Computed values

| formula | case | method | remark | distance from the attacked Al to the leaving O [Å] | distance from the attacked Al to the molecule's F [Å] | distance from the molecule's F to the transferred H [Å] | distance from the leaving O to the transferred H [Å] |
|---|---|---|---|---|---|---|---|
| amorphous Al2O3 | reaction Al-O + HF → Al-F + H-O of one molecule with one Al-O bond, at one 1.91 Å bond picked as typical, with the attacked Al bonded to 5 O, and the leaving O to 4 Al at angles of 91°, 92° and 156° to the bond, in the product | r²SCAN+rVV10 | a learned potential made the glass; the molecule splits at another bond first; the attacked bond doesn't fully break | 2.25 | 1.81 | 1.42 | 1.03 |